{"formula": "BaCa2ZnSi2O8", "sg": "#164", "xc": "PBEsol", "electron effective mass [m_e]": 0.40}
{"formula": "YGaS3", "sg": "#62", "xc": "r2SCAN", "remark": "doubtful", "electron effective mass [m_e]": 1.09}
{"formula": "KBaP", "sg": "#216", "case": "under biaxial strain of +1.2% in the (110) plane", "xc": "r2SCAN", "electron effective mass [m_e]": 0.28}
{"formula": "InGaAl5P7", "sg": "#160", "xc": "r2SCAN", "electron effective mass [m_e]": 0.34}
{"formula": "MgZn3S4", "sg": "#215", "xc": "PBEsol", "electron effective mass [m_e]": 0.19}
{"formula": "SiC", "sg": "#156", "case": "under biaxial strain of +2% in the (11-20) plane", "xc": "LDA", "electron effective mass [m_e]": 0.35, "measured": "unstrained SiC (α, wurtzite, P63mc): electron mass = 0.6 m_e"}
{"formula": "C6H2B2Cl2Se4", "sg": "#2", "case": "under biaxial strain of -3% in the (001) plane", "xc": "BEEF-vdW", "electron effective mass [m_e]": 1.19}
{"formula": "C2H7N3O2", "sg": "#2", "xc": "TASK", "electron effective mass [m_e]": 4.02}
{"formula": "CaZn2O3", "sg": "#156", "xc": "GLLB-SC", "electron effective mass [m_e]": 0.33}
{"formula": "LuBr3", "sg": "#176", "xc": "PBEsol+SOC", "electron effective mass [m_e]": 0.97}
{"formula": "Pb4CdS2Se3", "sg": "#166", "xc": "HSE12s+SOC", "electron effective mass [m_e]": 0.11}
{"formula": "ZrP2O6H2", "sg": "#164", "case": "under biaxial strain of -0.8% in the (0001) plane", "xc": "HSE06+D3", "remark": "doubtful", "electron effective mass [m_e]": 1.09}